{"compound": "Zn2GaCr3Se8", "space_group": "R-3m", "system": "temperature: 600 K", "method": "DFT-r2SCAN", "lattice thermal conductivity (κl) along [100] [W/m-K]": 3.9, "phonon thermal conductivity along b [W/m-K]": 3.9, "lattice thermal conductivity along the c axis [W/m-K]": 3.6}
{"compound": "Bi2Sb2Te3", "space_group": "R-3m", "method": "r2SCAN+rVV10", "formation energy from the elements [eV per atom]": -0.10}
{"compound": "LaIrGe3", "space_group": "I4mm", "method": "PBEsol + spin-orbit coupling", "ρ (I ∥ a) at 300 K [micro-ohm cm]": 30, "c-axis resistivity at 300 K [micro-ohm cm]": 23}
{"compound": "zinc orthotitanate (Zn2TiO4)", "space_group": "Fd-3m", "method": "DFT-r2SCAN", "ν of the strongest IR band [cm⁻¹]": 610, "highest infrared intensity among the vibrational modes [km/mol]": 3989, "sum of infrared (IR) band intensities [km/mol]": 6116, "ωLO,max [cm⁻¹]": 783}
{"compound": "HfAl4C4", "space_group": "P-3m1", "method": "DFT-r2SCAN", "ρ(300 K) [micro-ohm cm]": 110.0}
{"compound": "Rb2Li2SiO4", "space_group": "P-1", "method": "DFT-r2SCAN", "static k value": 8.2}
{"compound": "thallium tetrathiophosphate (Tl3PS4)", "space_group": "Pnma", "system": "temperature: 300 K", "method": "r2SCAN+rVV10", "lattice thermal conductivity [W/m-K]": 0.30, "κ_lat without phonon-isotope scattering [W/m-K]": 0.30, "lattice thermal conductivity including grain-boundary scattering (100 nm grains) [W/m-K]": 0.27, "lattice thermal diffusivity [mm²/s]": 0.21, "isochoric heat capacity Cv [MJ/(m³ K)]": 1.43, "mode-heat-capacity-weighted average anharmonic linewidth as a percentage of frequency": 6.3}
{"compound": "Zn4InGaO7", "space_group": "P63/mmc", "method": "DFT-r2SCAN", "average frequency weighted by the Zn partial VDOS [cm⁻¹]": 185, "average frequency weighted by the In partial VDOS [cm⁻¹]": 176, "average frequency weighted by the Ga partial VDOS [cm⁻¹]": 249, "average frequency weighted by the O partial VDOS [cm⁻¹]": 452}